Simulation summary

| compound | space group | system | functional | N(E) within ~0.2 eV of E_F [states/eV per atom] | average Fermi velocity [10⁵ m/s] | orientationally averaged unscreened plasma frequency [eV] | Drude ħω_p (ab-plane component) [eV] | intraband plasma frequency ω_p (E ∥ c) [eV] | (ρλ)_avg over directions [10⁻¹⁶ Ω m²] |
|---|---|---|---|---|---|---|---|---|---|
| gamma-TiAl | P4/mmm | P = 20 GPa | WC | 0.833 | 3.975 | 5.442 | 5.604 | 5.100 | 7.688 |